Relaxed structures from a DFT study of the reaction SiCl3* → SiCl2* + Cl* (decomposition of an adsorbed fragment; the group's Cl moves to a surface Ge atom that is two bonds from its site, and its Si atom bonds to a surface Ge atom that is two bonds from its site) at the two atoms of one dimer (Ge-SiCl3 and Ge-Cl) on otherwise clean Ge(001)-2×1

They can include metastable forms and reference structures, such as a clean host or a free molecule. Learned potentials proposed many of the starting structures, and made any amorphous part.

A slab (Cl4Ge112H32Si), relaxed in r2SCAN+rVV10 with the first 64 atoms held:
149
Lattice="16.001 0 0 0 16.001 0 0 0 25" pbc="T T F"
H 2 0.829 6
H 6 0.829 6
H 10.001 0.829 6
H 14.001 0.829 6
H 2 3.171 6
H 6 3.171 6
H 10.001 3.171 6
H 14.001 3.171 6
H 2 4.829 6
H 6 4.829 6
H 10.001 4.829 6
H 14.001 4.829 6
H 2 7.171 6
H 6 7.171 6
H 10.001 7.171 6
H 14.001 7.171 6
H 2 8.83 6
H 6 8.83 6
H 10.001 8.83 6
H 14.001 8.83 6
H 2 11.172 6
H 6 11.172 6
H 10.001 11.172 6
H 14.001 11.172 6
H 2 12.83 6
H 6 12.83 6
H 10.001 12.83 6
H 14.001 12.83 6
H 2 15.172 6
H 6 15.172 6
H 10.001 15.172 6
H 14.001 15.172 6
Ge 2 2 7
Ge 6 2 7
Ge 10.001 2 7
Ge 14.001 2 7
Ge 2 6 7
Ge 6 6 7
Ge 10.001 6 7
Ge 14.001 6 7
Ge 2 10.001 7
Ge 6 10.001 7
Ge 10.001 10.001 7
Ge 14.001 10.001 7
Ge 2 14.001 7
Ge 6 14.001 7
Ge 10.001 14.001 7
Ge 14.001 14.001 7
Ge 0 2 8.414
Ge 4 2 8.414
Ge 8.001 2 8.414
Ge 12.001 2 8.414
Ge 0 6 8.414
Ge 4 6 8.414
Ge 8.001 6 8.414
Ge 12.001 6 8.414
Ge 0 10.001 8.414
Ge 4 10.001 8.414
Ge 8.001 10.001 8.414
Ge 12.001 10.001 8.414
Ge 0 14.001 8.414
Ge 4 14.001 8.414
Ge 8.001 14.001 8.414
Ge 12.001 14.001 8.414
Ge 4.062 0 9.821
Ge 7.99 0 9.827
Ge 12.065 0 9.823
Ge 15.987 0 9.827
Ge 4.018 4.001 9.828
Ge 7.937 4 9.825
Ge 12.012 3.997 9.819
Ge 15.946 3.998 9.818
Ge 4.065 8 9.829
Ge 7.975 8.001 9.823
Ge 12.046 8 9.823
Ge 15.991 8.001 9.826
Ge 4.018 11.999 9.828
Ge 7.937 12.002 9.825
Ge 12.013 12.003 9.819
Ge 15.946 12.004 9.818
Ge 2.033 0.001 11.145
Ge 10.039 -0.001 11.149
Ge 1.971 4.002 11.145
Ge 9.972 4 11.142
Ge 10.014 8 11.147
Ge 1.971 12 11.145
Ge 9.973 11.998 11.141
Ge 2.034 8.001 11.153
Ge 6.026 0 11.326
Ge 14.028 0 11.333
Ge 5.973 4.011 11.34
Ge 13.975 3.986 11.31
Ge 6.028 8.001 11.345
Ge 14.019 8.001 11.314
Ge 5.973 11.991 11.34
Ge 13.975 12.016 11.309
Ge 1.999 2.002 12.534
Ge 9.997 2.002 12.537
Ge 1.998 5.998 12.542
Ge 9.953 5.994 12.518
Ge 1.998 10.004 12.543
Ge 9.951 10.006 12.519
Ge 1.999 14.001 12.533
Ge 9.997 13.996 12.533
Ge 5.99 1.999 12.784
Ge 14.001 2.002 12.793
Ge 6.011 6.004 12.82
Ge 14.023 5.987 12.754
Ge 6.01 9.998 12.818
Ge 14.022 10.015 12.753
Ge 5.991 14.002 12.786
Ge 14.001 14 12.795
Ge 11.915 5.984 14.04
Ge 11.914 10.021 14.04
Ge 3.909 1.874 14.131
Ge 11.914 1.857 14.136
Ge 0.087 2.129 14.129
Ge 8.075 2.125 14.12
Ge 0.077 5.858 14.129
Ge 8.116 5.894 14.145
Ge 3.91 6.136 14.142
Ge 3.911 9.868 14.141
Ge 0.076 10.139 14.129
Ge 8.114 10.107 14.146
Ge 0.088 13.868 14.129
Ge 8.078 13.876 14.117
Ge 3.908 14.13 14.13
Ge 11.912 14.148 14.135
Ge 8.978 0.001 14.907
Ge 3.01 4.005 14.921
Ge 0.95 7.999 14.895
Ge 3.011 11.999 14.921
Ge 0.986 15.999 14.914
Ge 10.944 3.938 14.95
Ge 10.943 12.066 14.95
Ge 11.204 8.003 15.242
Ge 8.696 8 15.307
Ge 3.375 0.002 15.744
Ge 11.368 0.001 15.747
Ge 3.323 8.003 15.745
Ge 0.614 3.995 15.752
Ge 8.557 3.989 15.754
Ge 0.614 12.002 15.751
Ge 8.557 12.013 15.755
Cl 12.122 8.005 17.231
Si 8.204 7.994 17.626
Cl 6.169 7.979 17.886
Cl 8.965 6.345 18.566
Cl 8.941 9.652 18.569

A slab (Cl4Ge112H32Si), relaxed in r2SCAN+rVV10 with the first 64 atoms held:
149
Lattice="16.001 0 0 0 16.001 0 0 0 25" pbc="T T F"
H 2 0.829 6
H 6 0.829 6
H 10.001 0.829 6
H 14.001 0.829 6
H 2 3.171 6
H 6 3.171 6
H 10.001 3.171 6
H 14.001 3.171 6
H 2 4.829 6
H 6 4.829 6
H 10.001 4.829 6
H 14.001 4.829 6
H 2 7.171 6
H 6 7.171 6
H 10.001 7.171 6
H 14.001 7.171 6
H 2 8.83 6
H 6 8.83 6
H 10.001 8.83 6
H 14.001 8.83 6
H 2 11.172 6
H 6 11.172 6
H 10.001 11.172 6
H 14.001 11.172 6
H 2 12.83 6
H 6 12.83 6
H 10.001 12.83 6
H 14.001 12.83 6
H 2 15.172 6
H 6 15.172 6
H 10.001 15.172 6
H 14.001 15.172 6
Ge 2 2 7
Ge 6 2 7
Ge 10.001 2 7
Ge 14.001 2 7
Ge 2 6 7
Ge 6 6 7
Ge 10.001 6 7
Ge 14.001 6 7
Ge 2 10.001 7
Ge 6 10.001 7
Ge 10.001 10.001 7
Ge 14.001 10.001 7
Ge 2 14.001 7
Ge 6 14.001 7
Ge 10.001 14.001 7
Ge 14.001 14.001 7
Ge 0 2 8.414
Ge 4 2 8.414
Ge 8.001 2 8.414
Ge 12.001 2 8.414
Ge 0 6 8.414
Ge 4 6 8.414
Ge 8.001 6 8.414
Ge 12.001 6 8.414
Ge 0 10.001 8.414
Ge 4 10.001 8.414
Ge 8.001 10.001 8.414
Ge 12.001 10.001 8.414
Ge 0 14.001 8.414
Ge 4 14.001 8.414
Ge 8.001 14.001 8.414
Ge 12.001 14.001 8.414
Ge 4.014 0 9.828
Ge 7.939 0 9.828
Ge 12.01 0 9.831
Ge 15.937 0 9.825
Ge 4.057 3.998 9.82
Ge 7.985 3.997 9.819
Ge 12.065 3.998 9.822
Ge 15.986 4 9.824
Ge 4.009 8 9.824
Ge 7.953 8 9.823
Ge 12.024 8 9.822
Ge 15.938 8.001 9.826
Ge 4.057 12.003 9.82
Ge 7.986 12.004 9.819
Ge 12.065 12.003 9.822
Ge 15.987 12.002 9.824
Ge 1.967 0.001 11.147
Ge 2.029 4.002 11.145
Ge 10.027 3.997 11.134
Ge 1.967 8.001 11.15
Ge 9.985 8.001 11.146
Ge 2.029 12.003 11.145
Ge 10.028 12.007 11.134
Ge 9.964 0 11.162
Ge 5.974 -0.001 11.336
Ge 13.971 0 11.334
Ge 6.026 3.989 11.318
Ge 14.032 4.001 11.331
Ge 5.979 8 11.315
Ge 13.974 8 11.338
Ge 6.026 12.01 11.318
Ge 14.033 11.999 11.331
Ge 2 2.003 12.534
Ge 10.008 2.011 12.544
Ge 2 5.999 12.539
Ge 10.048 5.987 12.508
Ge 2.001 10.006 12.535
Ge 10.048 10.016 12.505
Ge 2.001 14.002 12.538
Ge 10.008 13.992 12.548
Ge 5.999 2.001 12.798
Ge 14.004 2.001 12.794
Ge 5.973 5.995 12.764
Ge 13.999 5.993 12.797
Ge 5.972 10.004 12.764
Ge 13.999 10.007 12.799
Ge 6 13.997 12.797
Ge 14.004 13.999 12.793
Ge 8.091 6 14.039
Ge 8.092 9.997 14.036
Ge 0.091 1.871 14.132
Ge 8.089 1.864 14.139
Ge 3.91 2.13 14.132
Ge 11.921 2.135 14.14
Ge 3.91 5.868 14.134
Ge 11.901 5.864 14.114
Ge 0.086 6.129 14.135
Ge 0.089 9.867 14.133
Ge 3.907 10.128 14.131
Ge 11.9 10.136 14.113
Ge 3.914 13.866 14.135
Ge 11.924 13.863 14.144
Ge 0.09 14.125 14.133
Ge 8.088 14.133 14.142
Ge 0.988 4.001 14.923
Ge 3.014 7.997 14.92
Ge 0.99 11.995 14.921
Ge 3.013 15.998 14.915
Ge 11.021 15.999 14.913
Ge 9.046 3.952 14.964
Ge 9.045 12.044 14.966
Ge 8.828 7.999 15.248
Ge 11.337 8.001 15.208
Ge 8.633 -0.001 15.744
Ge 0.624 15.999 15.744
Ge 3.384 4 15.753
Ge 11.438 4.013 15.773
Ge 0.62 7.998 15.757
Ge 3.385 11.995 15.754
Ge 11.438 11.984 15.775
Cl 5.831 8.017 17.264
Cl 11.97 8.004 17.309
Si 7.888 8.019 17.404
Cl 8.433 9.703 18.426
Cl 8.434 6.365 18.471

A slab (Cl4Ge112H34Si), relaxed in r2SCAN+rVV10 with the first 64 atoms held:
151
Lattice="16.001 0 0 0 16.001 0 0 0 25" pbc="T T F"
H 2 0.829 6
H 6 0.829 6
H 10.001 0.829 6
H 14.001 0.829 6
H 2 3.171 6
H 6 3.171 6
H 10.001 3.171 6
H 14.001 3.171 6
H 2 4.829 6
H 6 4.829 6
H 10.001 4.829 6
H 14.001 4.829 6
H 2 7.171 6
H 6 7.171 6
H 10.001 7.171 6
H 14.001 7.171 6
H 2 8.83 6
H 6 8.83 6
H 10.001 8.83 6
H 14.001 8.83 6
H 2 11.172 6
H 6 11.172 6
H 10.001 11.172 6
H 14.001 11.172 6
H 2 12.83 6
H 6 12.83 6
H 10.001 12.83 6
H 14.001 12.83 6
H 2 15.172 6
H 6 15.172 6
H 10.001 15.172 6
H 14.001 15.172 6
Ge 2 2 7
Ge 6 2 7
Ge 10.001 2 7
Ge 14.001 2 7
Ge 2 6 7
Ge 6 6 7
Ge 10.001 6 7
Ge 14.001 6 7
Ge 2 10.001 7
Ge 6 10.001 7
Ge 10.001 10.001 7
Ge 14.001 10.001 7
Ge 2 14.001 7
Ge 6 14.001 7
Ge 10.001 14.001 7
Ge 14.001 14.001 7
Ge 0 2 8.414
Ge 4 2 8.414
Ge 8.001 2 8.414
Ge 12.001 2 8.414
Ge 0 6 8.414
Ge 4 6 8.414
Ge 8.001 6 8.414
Ge 12.001 6 8.414
Ge 0 10.001 8.414
Ge 4 10.001 8.414
Ge 8.001 10.001 8.414
Ge 12.001 10.001 8.414
Ge 0 14.001 8.414
Ge 4 14.001 8.414
Ge 8.001 14.001 8.414
Ge 12.001 14.001 8.414
Ge 4.021 0.005 9.838
Ge 7.961 0.003 9.835
Ge 12.01 0.007 9.836
Ge 15.937 0.001 9.824
Ge 4.043 3.993 9.812
Ge 7.973 3.997 9.809
Ge 12.06 3.983 9.813
Ge 15.982 3.995 9.826
Ge 4.018 8.007 9.821
Ge 7.961 8.005 9.821
Ge 12.049 8.015 9.798
Ge 15.962 8.003 9.814
Ge 4.053 11.997 9.829
Ge 7.974 11.998 9.825
Ge 12.027 11.994 9.844
Ge 15.971 12.002 9.833
Ge 2.024 3.999 11.147
Ge 10.016 3.961 11.106
Ge 10.02 8.038 11.102
Ge 2.02 11.999 11.15
Ge 1.967 15.998 11.149
Ge 9.977 0.018 11.192
Ge 1.98 7.999 11.15
Ge 9.983 11.98 11.186
Ge 5.998 0.014 11.346
Ge 13.974 0.002 11.336
Ge 6.007 3.993 11.299
Ge 14.021 3.979 11.327
Ge 5.981 8.013 11.311
Ge 14 8.009 11.305
Ge 6.026 11.99 11.338
Ge 14.004 12.01 11.343
Ge 10.117 6.002 12.361
Ge 1.985 1.999 12.536
Ge 2.025 5.998 12.539
Ge 1.996 9.999 12.541
Ge 1.996 13.998 12.542
Ge 10.03 14 12.54
Ge 9.982 2.028 12.595
Ge 9.969 9.965 12.575
Ge 5.981 5.998 12.723
Ge 14.059 6.001 12.741
Ge 5.986 2.025 12.817
Ge 13.967 1.994 12.816
Ge 5.99 9.985 12.819
Ge 14.013 9.995 12.784
Ge 5.978 14.003 12.788
Ge 13.981 14.01 12.811
Ge 8.19 6.018 13.771
Ge 11.947 5.968 13.983
Ge 0.068 1.861 14.132
Ge 3.891 2.135 14.138
Ge 3.937 5.865 14.137
Ge 0.105 6.127 14.124
Ge 0.087 9.86 14.142
Ge 11.901 10.017 14.079
Ge 3.901 10.127 14.142
Ge 3.904 13.866 14.145
Ge 8.09 13.995 14.087
Ge 0.078 14.126 14.132
Ge 11.882 14.101 14.146
Ge 11.862 1.931 14.158
Ge 8.054 2.127 14.234
Ge 8.079 9.92 14.19
Ge 3.006 -0.001 14.922
Ge 0.976 3.989 14.907
Ge 3.021 7.989 14.923
Ge 0.98 11.997 14.921
Ge 9.092 0.036 15.013
Ge 11.266 7.948 15.237
Ge 11.302 4.033 15.31
Ge 8.817 11.986 15.331
Ge 11.322 12.029 15.347
Ge 8.81 4.257 15.355
Ge 8.764 7.794 15.361
Ge 11.468 0.009 15.748
Ge 0.616 15.995 15.747
Ge 3.362 4.003 15.753
Ge 0.624 7.986 15.758
Ge 3.373 11.995 15.763
H 11.827 4.132 16.75
H 11.786 11.982 16.809
Si 8.164 6.017 16.95
Cl 6.103 6.038 17.162
Cl 12.101 7.878 17.259
Cl 8.056 12.066 17.378
Cl 8.982 6 18.83

A slab (Cl4Ge112H32Si), relaxed in r2SCAN+rVV10 with the first 64 atoms held:
149
Lattice="16.001 0 0 0 16.001 0 0 0 25" pbc="T T F"
H 2 0.829 6
H 6 0.829 6
H 10.001 0.829 6
H 14.001 0.829 6
H 2 3.171 6
H 6 3.171 6
H 10.001 3.171 6
H 14.001 3.171 6
H 2 4.829 6
H 6 4.829 6
H 10.001 4.829 6
H 14.001 4.829 6
H 2 7.171 6
H 6 7.171 6
H 10.001 7.171 6
H 14.001 7.171 6
H 2 8.83 6
H 6 8.83 6
H 10.001 8.83 6
H 14.001 8.83 6
H 2 11.172 6
H 6 11.172 6
H 10.001 11.172 6
H 14.001 11.172 6
H 2 12.83 6
H 6 12.83 6
H 10.001 12.83 6
H 14.001 12.83 6
H 2 15.172 6
H 6 15.172 6
H 10.001 15.172 6
H 14.001 15.172 6
Ge 2 2 7
Ge 6 2 7
Ge 10.001 2 7
Ge 14.001 2 7
Ge 2 6 7
Ge 6 6 7
Ge 10.001 6 7
Ge 14.001 6 7
Ge 2 10.001 7
Ge 6 10.001 7
Ge 10.001 10.001 7
Ge 14.001 10.001 7
Ge 2 14.001 7
Ge 6 14.001 7
Ge 10.001 14.001 7
Ge 14.001 14.001 7
Ge 0 2 8.414
Ge 4 2 8.414
Ge 8.001 2 8.414
Ge 12.001 2 8.414
Ge 0 6 8.414
Ge 4 6 8.414
Ge 8.001 6 8.414
Ge 12.001 6 8.414
Ge 0 10.001 8.414
Ge 4 10.001 8.414
Ge 8.001 10.001 8.414
Ge 12.001 10.001 8.414
Ge 0 14.001 8.414
Ge 4 14.001 8.414
Ge 8.001 14.001 8.414
Ge 12.001 14.001 8.414
Ge 4.022 0.005 9.836
Ge 7.963 0.004 9.84
Ge 12.008 0.007 9.84
Ge 15.94 0.001 9.822
Ge 4.043 3.993 9.812
Ge 7.97 3.996 9.811
Ge 12.06 3.982 9.814
Ge 15.982 3.995 9.825
Ge 4.015 8.007 9.819
Ge 7.958 8.005 9.821
Ge 12.047 8.015 9.8
Ge 15.962 8.003 9.813
Ge 4.054 11.997 9.829
Ge 7.974 11.998 9.826
Ge 12.028 11.994 9.844
Ge 15.971 12.002 9.832
Ge 2.024 4 11.147
Ge 10.015 3.959 11.108
Ge 1.979 7.999 11.15
Ge 10.019 8.04 11.105
Ge 2.021 11.999 11.149
Ge 1.969 15.998 11.148
Ge 9.982 0.017 11.208
Ge 9.985 11.977 11.186
Ge 5.996 0.014 11.345
Ge 13.977 0 11.332
Ge 6.005 3.993 11.3
Ge 14.023 3.98 11.326
Ge 5.976 8.014 11.308
Ge 14 8.009 11.302
Ge 6.025 11.99 11.34
Ge 14.006 12.007 11.342
Ge 10.109 5.999 12.36
Ge 1.985 1.999 12.535
Ge 2.023 5.999 12.539
Ge 1.995 9.999 12.54
Ge 1.997 13.998 12.541
Ge 9.971 2.041 12.616
Ge 9.96 9.972 12.581
Ge 10.019 13.985 12.554
Ge 5.975 6.001 12.72
Ge 14.059 6.002 12.739
Ge 5.982 2.024 12.817
Ge 13.978 1.993 12.811
Ge 5.988 9.983 12.819
Ge 14.014 9.993 12.783
Ge 5.975 14.005 12.787
Ge 13.988 14.008 12.808
Ge 8.18 6.029 13.769
Ge 11.951 5.958 13.982
Ge 0.072 1.858 14.131
Ge 3.888 2.135 14.138
Ge 3.934 5.865 14.137
Ge 0.104 6.127 14.122
Ge 0.086 9.858 14.14
Ge 11.907 10.023 14.08
Ge 3.9 10.127 14.141
Ge 3.904 13.866 14.145
Ge 8.077 13.996 14.099
Ge 0.081 14.126 14.131
Ge 11.897 14.093 14.147
Ge 11.882 1.925 14.158
Ge 8.07 9.922 14.197
Ge 8.035 2.137 14.257
Ge 0.975 3.989 14.906
Ge 3.019 7.99 14.924
Ge 0.979 11.994 14.92
Ge 3.005 15.999 14.923
Ge 9.084 0.043 15.002
Ge 11.268 7.946 15.223
Ge 11.315 4.027 15.333
Ge 8.82 11.986 15.336
Ge 8.809 4.269 15.356
Ge 8.766 7.799 15.361
Ge 11.341 12.026 15.388
Ge 11.463 0.004 15.728
Ge 0.615 15.993 15.748
Ge 3.361 4.003 15.753
Ge 0.621 7.985 15.759
Ge 3.372 11.994 15.763
Si 8.159 6.026 16.951
Cl 6.097 6.057 17.155
Cl 12.104 7.871 17.245
Cl 8.015 12.06 17.368
Cl 8.967 6.015 18.835

A slab (Cl4Ge112H34Si), relaxed in r2SCAN+rVV10 with the first 64 atoms held:
151
Lattice="16.001 0 0 0 16.001 0 0 0 25" pbc="T T F"
H 2 0.829 6
H 6 0.829 6
H 10.001 0.829 6
H 14.001 0.829 6
H 2 3.171 6
H 6 3.171 6
H 10.001 3.171 6
H 14.001 3.171 6
H 2 4.829 6
H 6 4.829 6
H 10.001 4.829 6
H 14.001 4.829 6
H 2 7.171 6
H 6 7.171 6
H 10.001 7.171 6
H 14.001 7.171 6
H 2 8.83 6
H 6 8.83 6
H 10.001 8.83 6
H 14.001 8.83 6
H 2 11.172 6
H 6 11.172 6
H 10.001 11.172 6
H 14.001 11.172 6
H 2 12.83 6
H 6 12.83 6
H 10.001 12.83 6
H 14.001 12.83 6
H 2 15.172 6
H 6 15.172 6
H 10.001 15.172 6
H 14.001 15.172 6
Ge 2 2 7
Ge 6 2 7
Ge 10.001 2 7
Ge 14.001 2 7
Ge 2 6 7
Ge 6 6 7
Ge 10.001 6 7
Ge 14.001 6 7
Ge 2 10.001 7
Ge 6 10.001 7
Ge 10.001 10.001 7
Ge 14.001 10.001 7
Ge 2 14.001 7
Ge 6 14.001 7
Ge 10.001 14.001 7
Ge 14.001 14.001 7
Ge 0 2 8.414
Ge 4 2 8.414
Ge 8.001 2 8.414
Ge 12.001 2 8.414
Ge 0 6 8.414
Ge 4 6 8.414
Ge 8.001 6 8.414
Ge 12.001 6 8.414
Ge 0 10.001 8.414
Ge 4 10.001 8.414
Ge 8.001 10.001 8.414
Ge 12.001 10.001 8.414
Ge 0 14.001 8.414
Ge 4 14.001 8.414
Ge 8.001 14.001 8.414
Ge 12.001 14.001 8.414
Ge 15.94 -0.001 9.822
Ge 4.062 4.003 9.833
Ge 7.975 4.001 9.828
Ge 12.026 4.007 9.842
Ge 15.979 4.001 9.83
Ge 4.013 7.994 9.818
Ge 7.955 7.997 9.82
Ge 12.043 7.986 9.801
Ge 15.957 7.998 9.817
Ge 4.055 12.009 9.815
Ge 7.981 12.007 9.815
Ge 12.07 12.014 9.806
Ge 15.995 12.005 9.822
Ge 4.024 15.997 9.837
Ge 7.944 15.999 9.836
Ge 11.995 15.993 9.835
Ge 1.968 0.003 11.146
Ge 1.977 8.003 11.15
Ge 10.012 7.962 11.103
Ge 2.034 12.004 11.149
Ge 10.038 12.038 11.105
Ge 2.026 4.004 11.151
Ge 9.989 4.02 11.189
Ge 9.961 15.98 11.191
Ge 14.008 4.004 11.331
Ge 5.974 7.988 11.307
Ge 13.992 7.993 11.309
Ge 6.015 12.022 11.311
Ge 14.031 12.008 11.313
Ge 13.964 15.999 11.32
Ge 6.031 4 11.352
Ge 5.986 15.989 11.36
Ge 10.109 9.999 12.361
Ge 1.995 2.001 12.538
Ge 9.952 1.996 12.541
Ge 1.993 6.004 12.543
Ge 2.024 10.003 12.539
Ge 1.987 14.006 12.538
Ge 9.954 6.035 12.577
Ge 9.925 13.969 12.591
Ge 5.978 10.003 12.715
Ge 14.055 10 12.749
Ge 6.002 1.994 12.817
Ge 14.008 1.995 12.783
Ge 5.989 6.019 12.814
Ge 14.006 6.005 12.791
Ge 6.012 13.983 12.841
Ge 13.998 14.001 12.785
Ge 8.178 10.001 13.769
Ge 11.936 10.021 13.984
Ge 0.085 1.875 14.136
Ge 8.098 1.875 14.145
Ge 11.898 2.027 14.09
Ge 3.904 2.133 14.138
Ge 3.902 5.876 14.14
Ge 11.885 5.988 14.08
Ge 0.083 6.143 14.144
Ge 0.106 9.871 14.125
Ge 3.937 10.138 14.136
Ge 3.898 13.871 14.134
Ge 11.891 13.941 14.11
Ge 0.074 14.137 14.137
Ge 8.066 6.083 14.196
Ge 8.083 14.028 14.259
Ge 3.004 0.002 14.923
Ge 0.982 4.008 14.92
Ge 3.023 8.013 14.924
Ge 0.982 12.007 14.907
Ge 10.898 15.986 14.989
Ge 11.246 8.051 15.242
Ge 8.72 3.973 15.31
Ge 8.714 11.805 15.338
Ge 11.211 11.921 15.325
Ge 11.226 4.011 15.363
Ge 8.743 8.221 15.363
Ge 3.366 12.005 15.748
Ge 0.611 0.004 15.753
Ge 3.372 4.003 15.757
Ge 0.624 8.014 15.762
Ge 8.533 15.997 15.797
H 11.797 11.894 16.744
H 11.759 3.993 16.801
Si 8.152 10.016 16.936
Cl 6.094 9.957 17.18
Cl 12.092 8.123 17.26
Cl 8.031 3.959 17.386
Cl 8.997 10.049 18.804

A slab (Cl4Ge112H32Si), relaxed in r2SCAN+rVV10 with the first 64 atoms held:
149
Lattice="16.001 0 0 0 16.001 0 0 0 25" pbc="T T F"
H 2 0.829 6
H 6 0.829 6
H 10.001 0.829 6
H 14.001 0.829 6
H 2 3.171 6
H 6 3.171 6
H 10.001 3.171 6
H 14.001 3.171 6
H 2 4.829 6
H 6 4.829 6
H 10.001 4.829 6
H 14.001 4.829 6
H 2 7.171 6
H 6 7.171 6
H 10.001 7.171 6
H 14.001 7.171 6
H 2 8.83 6
H 6 8.83 6
H 10.001 8.83 6
H 14.001 8.83 6
H 2 11.172 6
H 6 11.172 6
H 10.001 11.172 6
H 14.001 11.172 6
H 2 12.83 6
H 6 12.83 6
H 10.001 12.83 6
H 14.001 12.83 6
H 2 15.172 6
H 6 15.172 6
H 10.001 15.172 6
H 14.001 15.172 6
Ge 2 2 7
Ge 6 2 7
Ge 10.001 2 7
Ge 14.001 2 7
Ge 2 6 7
Ge 6 6 7
Ge 10.001 6 7
Ge 14.001 6 7
Ge 2 10.001 7
Ge 6 10.001 7
Ge 10.001 10.001 7
Ge 14.001 10.001 7
Ge 2 14.001 7
Ge 6 14.001 7
Ge 10.001 14.001 7
Ge 14.001 14.001 7
Ge 0 2 8.414
Ge 4 2 8.414
Ge 8.001 2 8.414
Ge 12.001 2 8.414
Ge 0 6 8.414
Ge 4 6 8.414
Ge 8.001 6 8.414
Ge 12.001 6 8.414
Ge 0 10.001 8.414
Ge 4 10.001 8.414
Ge 8.001 10.001 8.414
Ge 12.001 10.001 8.414
Ge 0 14.001 8.414
Ge 4 14.001 8.414
Ge 8.001 14.001 8.414
Ge 12.001 14.001 8.414
Ge 4.028 -0.001 9.835
Ge 15.944 0.003 9.822
Ge 4.064 4.003 9.834
Ge 7.984 3.999 9.835
Ge 12.033 4.007 9.848
Ge 15.976 4.002 9.834
Ge 4.01 7.992 9.816
Ge 7.956 7.999 9.824
Ge 12.042 7.987 9.803
Ge 15.956 7.996 9.816
Ge 4.047 12.01 9.811
Ge 7.962 12.006 9.806
Ge 12.069 12.014 9.801
Ge 15.997 12.006 9.815
Ge 7.955 15.992 9.849
Ge 12.004 15.992 9.838
Ge 1.973 0.011 11.145
Ge 2.028 4.005 11.149
Ge 10.017 7.925 11.114
Ge 1.975 7.998 11.15
Ge 2.028 12.005 11.149
Ge 10.024 12.029 11.08
Ge 9.999 4.006 11.199
Ge 9.982 15.986 11.214
Ge 13.971 0.03 11.321
Ge 14.012 4.011 11.342
Ge 5.967 7.975 11.305
Ge 13.992 7.97 11.308
Ge 6.002 12.025 11.308
Ge 14.032 12.015 11.299
Ge 5.986 0.004 11.362
Ge 6.033 4.003 11.352
Ge 10.068 9.996 12.342
Ge 1.993 2.006 12.543
Ge 1.989 6.002 12.548
Ge 2.018 10.002 12.533
Ge 1.987 14.01 12.529
Ge 9.958 1.996 12.591
Ge 9.966 6.011 12.604
Ge 9.899 13.924 12.598
Ge 5.946 9.996 12.697
Ge 14.081 10.001 12.713
Ge 6.008 2.008 12.829
Ge 13.975 2.012 12.811
Ge 6 6.014 12.823
Ge 13.964 6.003 12.82
Ge 5.988 13.994 12.827
Ge 14.032 14.015 12.754
Ge 8.134 9.987 13.765
Ge 11.969 9.969 13.949
Ge 0.074 1.885 14.131
Ge 3.906 2.146 14.144
Ge 3.906 5.872 14.141
Ge 11.86 5.865 14.149
Ge 0.067 6.137 14.136
Ge 0.106 9.867 14.125
Ge 3.923 10.133 14.134
Ge 3.886 13.882 14.131
Ge 0.084 14.147 14.135
Ge 11.947 14.087 14.112
Ge 8.093 1.945 14.175
Ge 11.898 2.233 14.174
Ge 8.073 6.026 14.212
Ge 8.043 14.079 14.252
Ge 3 0.018 14.923
Ge 10.878 0.147 14.938
Ge 0.978 4.012 14.925
Ge 3.016 8.004 14.921
Ge 0.975 12.007 14.899
Ge 11.045 11.989 14.895
Ge 11.241 8.007 15.214
Ge 8.741 8.201 15.335
Ge 8.589 11.827 15.331
Ge 8.862 3.986 15.385
Ge 3.359 12.008 15.742
Ge 0.606 0.018 15.752
Ge 8.533 0.029 15.78
Ge 3.369 4.009 15.767
Ge 0.616 8.003 15.758
Ge 11.406 4.055 15.859
Si 8.18 9.975 16.927
Cl 12.076 8.194 17.233
Cl 6.124 9.959 17.189
Cl 7.849 3.962 17.342
Cl 9.041 10.05 18.784
